First-principles data

Calculations on an O atom (bonded to 2 In, 1 Ga and 1 Zn; 3.49 Å from the defect) at an O vacancy (charge 0; the missing O was bonded to 1 Ga and 3 Zn; nearest metals Ga at 1.6 Å, Zn at 1.8 Å, Zn at 1.8 Å, Zn at 3.1 Å and Ga at 3.4 Å) in amorphous InGaZnO₄ generated with a cooling rate of 3 K/ps with r²SCAN (remark: not checked against measurements; a learned potential made the glass; with the core hole its sign may differ) yield an initial-state O 1s core-level binding energy shift relative to the O average in the defect-free film of -0.08 eV and an O 1s BE shift (initial state only, same atom, defective minus pristine) of -0.01 eV.